Simulation summary

We ran DFT-LDA on Ti4Cr [I4/m] and found that its mean density of states in a window of roughly ±0.2 eV centred on EF is 1.432 states/eV per atom.

When Nb2MoCo [P4/mmm, #123] is calculated with r2SCAN+rVV10, the mean density of states in a window of roughly ±0.2 eV centred on EF is 0.583 states/eV per atom, the average Fermi velocity is 3.904 10⁵ m/s, the electron spin polarization in an energy window around EF is 51.30 % and the largest local magnetic moment (spin contribution) is 1.599 Bohr magnetons.

When Cd3GeN [Pm-3m] is calculated with TM, the mean density of states in a window of roughly ±0.2 eV centred on EF is 0.488 states/eV per atom.

When Ti3GaC [Cmcm, #63] is calculated with AM05, the mean density of states in a window of roughly ±0.2 eV centred on EF is 0.699 states/eV per atom.

When VRh3Ga2 [P4/mmm, #123] is calculated with HSE06 hybrid DFT, the mean density of states in a window of roughly ±0.2 eV centred on EF is 0.321 states/eV per atom.

When Hf3VCN3 [Pmmm, #47] (using the Hf3TiCN3 cell parameters) is calculated with SCAN+rVV10 (remark: doubtful: the run may have ended in a false, metastable or unconverged electronic or spin state), the mean density of states in a window of roughly ±0.2 eV centred on EF is 0.468 states/eV per atom and the largest local magnetic moment (spin contribution) is 0.042 Bohr magnetons.

We ran r2SCAN meta-GGA on Mg3La3Zn2Al [P-62m, #189] and found that its mean density of states in a window of roughly ±0.2 eV centred on EF is 0.740 states/eV per atom.

When YAu2Ge2 [I4/mmm, #139] (P = 6 GPa) is calculated with GGA-PBEsol, the mean density of states in a window of roughly ±0.2 eV centred on EF is 0.232 states/eV per atom.

We ran DFT-LDA on CSi4 [I-4m2, #119] and found that its mean density of states in a window of roughly ±0.2 eV centred on EF is 0.100 states/eV per atom.

We ran DFT-LDA on TiPtAl2 [P4/mmm, #123] (using the TiCuAl2 cell parameters) and found that its mean density of states in a window of roughly ±0.2 eV centred on EF is 0.488 states/eV per atom and its average Fermi velocity is 4.820 10⁵ m/s.

We ran DFT-LDA on Pb4CGe3 [P-4m2, #115] ((001) plane strained biaxially by -3%) and found that its mean density of states in a window of roughly ±0.2 eV centred on EF is 0.230 states/eV per atom.

When Ti2Ru3AgAl2 [I-4m2, #119] is calculated with r2SCAN+SOC, the mean density of states in a window of roughly ±0.2 eV centred on EF is 0.373 states/eV per atom.